Simulation summary

Calculations on monoclinic Cu$_{24}$P$_7$NSe$_{16}$S$_{16}$ (space group Cm) with r²SCANh yield a theoretical electronic band gap E$_g$ with SOC included of 0.73 eV, a volumetric mass density of 4.96 g/cm3 and an E$_{compound}$ − E$_{competing}$ phases of 79 meV per atom.
Calculations on InGa8Al7As8P8 (space group P1) with r²SCANh yield a theoretical electronic band gap E$_g$ with SOC included of 1.97 eV, a volumetric mass density of 4.07 g/cm3 and an E$_{compound}$ − E$_{competing}$ phases of 39 meV per atom.
Calculations on rhombohedral Bi$_7$Cd$_{16}$ScSb$_8$O$_{48}$ (space group R3) with r²SCANh yield a theoretical electronic band gap E$_g$ with SOC included of 3.13 eV, a volumetric mass density of 7.78 g/cm3 and an E$_{compound}$ − E$_{competing}$ phases of 36 meV per atom.
Calculations on triclinic Ag$_8$Ga$_8$TeSe$_7$S$_8$ (space group P1) with r²SCANh yield a theoretical electronic band gap E$_g$ with SOC included of 1.76 eV, a volumetric mass density of 5.24 g/cm3 and an E$_{compound}$ − E$_{competing}$ phases of 9 meV per atom.
Calculations on tetragonal Mg$_{14}$HgZnO$_{16}$ (space group P4/mmm) with HSE06 yield a theoretical electronic band gap E$_g$ with SOC included of 2.97 eV, a volumetric mass density of 4.60 g/cm3 and an E$_{compound}$ − E$_{competing}$ phases of 72 meV per atom.